Simulation summary

the study of adsorption in HSE06 (starting from r2SCAN's structures) predicts that the (110) surface plane of zincblende AlP [F-43m] has an adsorption energy of O by HSE06 of 0.41 eV, an adsorption energy of S by HSE06 of -0.03 eV and an adsorption energy of O less that of S by HSE06 of 0.44 eV.
the study of adsorption in HSE06 (starting from r2SCAN's structures) predicts that the (001) surface plane of stage-1 RbC8 has an adsorption energy of O by HSE06 of 1.809 eV.
the study of adsorption in HSE06 (starting from r2SCAN+rVV10's structures) gives the (100) surface plane of defect chalcopyrite Ga2ZnTe4 an adsorption energy of O by HSE06 of 1.68 eV, an adsorption energy of S by HSE06 of 0.13 eV and an adsorption energy of O less that of S by HSE06 of 1.55 eV.
the study of adsorption in HSE06 (starting from r2SCAN's structures) gives the (31-1) surface plane of Hf2Y2N3 [C2/m] an adsorption energy of O by HSE06 of -2.693 eV.
the study of adsorption in HSE06 (starting from r2SCAN's structures) gives the (311) surface of C15 HfW2 [Fd-3m] an adsorption energy of O by HSE06 of -3.22 eV, an adsorption energy of N by HSE06 of -3.14 eV and an adsorption energy of N less that of O by HSE06 of 0.08 eV.
the study of adsorption in HSE06 (starting from r2SCAN's structures) gives the (100) surface plane of B1 VC an adsorption energy of O by HSE06 of 0.632 eV.
the study of adsorption in HSE06 (starting from r2SCAN+rVV10's structures) predicts that the (011) surface plane of AlCdAgTe3 [C2221] has an adsorption energy of O by HSE06 of 0.95 eV, an adsorption energy of S by HSE06 of 0.23 eV and an adsorption energy of O less that of S by HSE06 of 0.715 eV.
the study of adsorption in HSE06 (starting from r2SCAN's structures) gives the (041) surface of YCoB4 [Pbam] an adsorption energy of O by HSE06 of -1.43 eV, an adsorption energy of S by HSE06 of -1.95 eV and an adsorption energy of O less that of S by HSE06 of 0.53 eV.